Simulation summary

Calculations on *IrCl(CO)$_{3}$ → *Ir(CO)$_{3}$ + *Cl on C$_{2}$H$_{5}$*-precovered Ir(111), 3.9 C$_{2}$H$_{5}$* nm⁻² (1.03 nm² cell) with harmonic transition-state theory on RPBE//rev-vdW-DF2 (remark: the saddle has no imaginary mode on a rigid slab; may be too fast, as any rise to the separated fragments isn't counted) yield a log10 γ (reaction probability per gas-phase collision with the surface, no blocking by the layer, 300 °C) of -10.1.

Calculations on the reaction Mo(CH2CHCH2)Cp(CO)2* → Mo(CH2CHCH2)(CO)2* + (Cp)* on Mo(321) precovered with 1.8 CH2CHCH2 per nm² (1.67 nm² cell) with harmonic transition-state theory on optB88-vdW//rev-vdW-DF2 (remark: the same calculation in rev-vdW-DF2 missed its lab check on clean surfaces' barriers; the layer rearranges into a higher form than its reference, and a lower one may exist; the search may have missed a lower arrangement of the layer; may be too fast, as any rise to the separated fragments isn't counted) yield a log10 γ (reaction probability per gas-phase collision with the surface, no blocking by the layer, 300 °C) of 0.0.

Calculations on the reaction Ru(tmm)(CO)3* → Ru(CH2C(CH)CH2)(CO)3* + H* on Ru(10-15) precovered with 11.8 H per nm² (1.69 nm² cell, tmm: trimethylenemethane) with harmonic transition-state theory on RPBE//rev-vdW-DF2 (remark: may be too fast, as any rise to the separated fragments isn't counted) yield a log10 γ (reaction probability per gas-phase collision with the surface, no blocking by the layer, 300 °C) of -11.6.